GeHfNiSi [P2<sub>1</sub>/m] by PET-OMat-S (machine-learned potential) → atomic volume 17 Å³ per atom
Hf<sub>2</sub>MoN<sub>4</sub>Nb [P-6m2], neutral vacant nitrogen site (next to 3 Hf and 3 Nb), pure-element reservoirs, 32-atom supercell by PET-MAD-S 1.6 (machine-learned potential) → E<sub>f</sub> 2.9 eV
HfN<sub>3</sub>Zr<sub>2</sub> [P-6m2], substitutional tungsten on the hafnium site, 25% W-doped by LDA → N(E) within ~0.4 eV of E<sub>F</sub> 0.305 states/eV per atom
TaNbN2 [P-3m1], (10-10) surface, 10.0 Å film by PBE → calculated bandgap energy 0.0 eV
InGaSeTe [P3m1], sheet, 2 layers by r2SCAN → calculated direct band gap 1.546 eV
MoS<sub>4</sub>Ti [P-6m2], substitutional selenium on the sulfur site (next to 3 Ti), 1 out of 16 by PBE+D3(BJ) (remark: doubtful) → N(E) within ~0.4 eV of E<sub>F</sub> 0.218 states/eV per atom
ordered In<sub>0.5</sub>Ga<sub>0.5</sub>N [Pmc2<sub>1</sub>] by PBE → atomic volume 14 Å³ per atom
AsCdGeP [R3m], substitutional selenium on the arsenic site, 1 out of 7 by LDA → N(E) within ~0.4 eV of E<sub>F</sub> 0.345 states/eV per atom
Ge<sub>3</sub>Se<sub>3</sub>SnTe [Pm], neutral vacant tellurium site, pure-element reservoirs, 32-atom supercell by PET-OMAD-S (machine-learned potential) (remark: doubtful: it includes the strain energy of another functional's geometry) → E<sub>f</sub> 2.2 eV
(10-10) Al<sub>2</sub>Zn surface [P-3m1], 14.5 Å thick film by PBEsol → surface energy per unit area 1.0 J/m²
YSc2In2N5 [Immm], (010) surface, 4.7 Å film by PBEsol → calculated direct band gap 1.459 eV
SSeTi, neutral antisite sulfur on the selenium sublattice in a sheet, 36-atom simulation cell by PBEsol → thickness excluding van der Waals radii 2.991 angstrom, average outward relaxation of the first-neighbor shell around the defect -0.027 angstrom, greatest distance moved by any host atom 0.029 angstrom